## MgTi4N5 [C2/m, No. 12]
r2SCAN, harmonic results
min ω_opt(Γ) (r2SCAN, < 0 if imaginary): 201 cm^-1
highest Γ-point phonon frequency without LO-TO splitting (r2SCAN): 633 cm^-1
ω_min at cell-doubling q-points (r2SCAN, negative if imaginary): 136 cm^-1
most negative vibrational frequency with the r2SCAN meta-GGA (0 if all frequencies are real): 0 cm^-1
ω_max (r2SCAN): 659 cm^-1
centre of gravity of the r²SCAN vibrational density of states: 405 cm^-1

## Rb3Se2S [P-62m, No. 189]
r2SCAN, harmonic results
min ω_opt(Γ) (r2SCAN, < 0 if imaginary): 49 cm^-1
highest Γ-point phonon frequency without LO-TO splitting (r2SCAN): 471 cm^-1
ω_min at cell-doubling q-points (r2SCAN, negative if imaginary): 31 cm^-1
most negative vibrational frequency with the r2SCAN meta-GGA (0 if all frequencies are real): 0 cm^-1
ω_max (r2SCAN): 473 cm^-1
centre of gravity of the r²SCAN vibrational density of states: 101 cm^-1

## Al2BiSb [P-4m2]
r2SCAN+rVV10, harmonic results
min ω_opt(Γ) (r2SCAN, < 0 if imaginary): 56 cm^-1
highest Γ-point phonon frequency without LO-TO splitting (r2SCAN): 334 cm^-1
ω_min at cell-doubling q-points (r2SCAN, negative if imaginary): 37 cm^-1
most negative vibrational frequency with the r2SCAN meta-GGA (0 if all frequencies are real): 0 cm^-1
ω_max (r2SCAN): 335 cm^-1
centre of gravity of the r²SCAN vibrational density of states: 185 cm^-1

## BiAl(BO3)2 [R-3, No. 148]
r2SCAN, harmonic results
min ω_opt(Γ) (r2SCAN, < 0 if imaginary): 120 cm^-1
highest Γ-point phonon frequency without LO-TO splitting (r2SCAN): 1264 cm^-1
ω_min at cell-doubling q-points (r2SCAN, negative if imaginary): 61 cm^-1
most negative vibrational frequency with the r2SCAN meta-GGA (0 if all frequencies are real): 0 cm^-1
ω_max (r2SCAN): 1387 cm^-1
centre of gravity of the r²SCAN vibrational density of states: 538 cm^-1